According to r2SCAN+rVV10, BiTlNa2I6 in R3 has an energy of formation of -0.9 eV per atom.